We ran r²SCAN on VTl₂F₄ (No. 139) (-2% equibiaxial strain in (110)) and found that its net magnetic moment μ is 0.43 μ_B/atom.
We ran MS-B86bl on CoPd₄Al₅ (No. 123) and found that its net magnetic moment μ is 0.09 μ_B/atom.